Calculated properties

GeSiO$_4$ in P2/c, No. 13, +2% (001) biaxial strain, out-of-plane dimension fixed | HSE06@PBE | computed lowest direct bandgap 4.196 eV
niobium molybdenum sulfide (NbMo$_3$S$_8$) in Imm2, No. 44, -1.6% uniaxial strain parallel to [100] | PBE+D3(BJ) | maximum distance from Nb to its first-shell neighbors 2.447 angstrom | ⟨ε$_⊥$⟩ 0.271 %
thiospinel CuV$_2$S$_4$, pressurized to 1.5 GPa | DFT-LDA | net spin moment 0.00 Bohr magnetons per atom
BaSrZrSnO$_6$ in Pmmm, No. 47 | rigid-ion Morse (force field) | lowest Γ-point phonon frequency excluding acoustic modes (imaginary reported as negative) 64.12 cm-1
InAl$_2$AsSb$_2$ in Cm, No. 8 | MACE-MPA-0 (machine-learned potential) | arithmetic mean of the Voigt and Reuss shear moduli 22.63 GPa | VRH-averaged elastic modulus E 58.98 GPa | Poisson's ratio (Voigt–Reuss–Hill average) 0.303 | empirical-model Hv 3.417 GPa | polycrystalline longitudinal sound velocity 4.175 km s⁻¹ | aggregate shear-wave velocity V$_S$ 2.219 km s⁻¹
ruthenium lead tantalum oxide (RuPb$_2$TaO$_6$) in Fm$\bar{3}$m, No. 225 | SevenNet-l3i5 (machine-learned potential) | arithmetic mean of the Voigt and Reuss shear moduli 70.33 GPa | VRH-averaged elastic modulus E 186.3 GPa | elastic stiffness coefficient c$_{11}$ 323.1 GPa | elastic stiffness coefficient c$_{12}$ 104.3 GPa | elastic stiffness coefficient c$_{44}$ 51.91 GPa
CuGaO4Si in No. 24, at 3 gigapascals | r²SCAN | unit cell dimension a 6.638 angstrom | unit cell dimension b 6.770 angstrom | c 6.887 angstrom | volumetric mass density 4.836 g cm⁻³ | average nearest-neighbour interatomic distance 1.712 angstrom
ScTaPb2Ge2 in C2 | GGA-PBE | DOS within ~0.2 eV of E$_F$ 0.458 states/eV per atom